Simulation summary

| crystal | space group | theory | average volume per atom [Å^3/atom] |
|---|---|---|---|
| TaNiGe | Pnma | LDA | 13.5 |